Simulation summary

At the DFT-HSE06 level, AgCu3F6 (space group C2/m) shows a calculated band gap of 0.00 eV. According to DFT-HSE06, CrVO3 (space group C2) has a calculated band gap of 2.82 eV. At the DFT-r2SCAN level, K2PaNpN4 (space group P2/m) shows a calculated band gap of 0.99 eV. According to DFT-r2SCAN, La8RuSn2 (space group C2/m) has a calculated band gap of 0.00 eV. According to DFT-HSE06, Ho5ErN6 (space group C2/m) (remark: 4f levels left out) has a calculated band gap of 0.90 eV. At the DFT-HSE06 level, vanadium(IV) selenide (VSe2) (space group P21/m) shows a calculated band gap of 0.00 eV. According to DFT-HSE06, MgZn2SeO6 (space group C2/c) has a calculated band gap of 3.50 eV. According to DFT-HSE06, CdBeS2 (space group I-42d) has a calculated band gap of 3.53 eV. At the DFT-r2SCAN level, Rh2Pt8Sn (space group C2/m) shows a calculated band gap of 0.00 eV. At the r2SCAN+rVV10 level, C6H9ClN2O6P2 (space group P-1) shows a calculated band gap of 2.56 eV. At the DFT-HSE06 level, ordered AlSeI0.5Cl0.5 (space group Cm) shows a calculated band gap of 2.82 eV. According to DFT-r2SCAN, SrPd6Cu6 (space group Immm) has a calculated band gap of 0.00 eV. At the DFT-HSE06 level, Ga2AtBr (space group C2/m) shows a calculated band gap of 0.90 eV. According to DFT-r2SCAN, CrMn2B4 (space group Immm) has a calculated band gap of 0.00 eV. At the DFT-HSE06 level, C11H16N2O4S (space group P21) shows a calculated band gap of 3.66 eV. According to DFT-HSE06, RhH2F6 (space group C2/c) has a calculated band gap of 2.50 eV. According to GW (G₀W₀@r2SCAN), Ag2HfS3 (space group Cmce) has a calculated band gap of 1.98 eV. According to DFT-HSE06, CsTbS2 (space group R-3m) (remark: 4f levels left out) has a calculated band gap of 2.99 eV. According to DFT-HSE06, Rb2Y2ZrSe6 (space group C2/m) has a calculated band gap of 2.23 eV. At the DFT-HSE06 level, K3Na2HgF9 (space group P-3m1) shows a calculated band gap of 0.78 eV. At the DFT-r2SCAN level, Rb2CrAgH6 (space group P-3m1) shows a calculated band gap of 2.08 eV. According to DFT-HSE06, Ti3NiPd3As4 (space group Pm) has a calculated band gap of 0.00 eV. At the DFT-HSE06 level, Mn4CrTe8 (space group C2/m) shows a calculated band gap of 0.00 eV. At the DFT-HSE06 level, CdAlSbTe (space group R3m) shows a calculated band gap of 1.78 eV. At the DFT-HSE06 level, FeAmI6 (space group C2/m) shows a calculated band gap of 0.92 eV. According to DFT-HSE06, CsPt2S3 (space group R-3m) has a calculated band gap of 2.18 eV. At the DFT-HSE06 level, TlNiCo3O8 (space group C2/m) shows a calculated band gap of 1.26 eV. At the DFT-r2SCAN level, Y2MgTiN (space group P4/mmm) shows a calculated band gap of 0.00 eV. According to DFT-HSE06, K3Ce2AcS6 (space group C2/m) has a calculated band gap of 3.17 eV. At the r2SCAN+rVV10 level, Tb7MnI12 (space group R-3) (remark: 4f levels left out) shows a calculated band gap of 0.33 eV. At the DFT-HSE06 level, ordered SnSb0.5As0.5 (space group R3m) shows a calculated band gap of 0.00 eV. According to DFT-HSE06, ordered Mg0.5Zn0.5Te (space group I-42d) has a calculated band gap of 2.79 eV.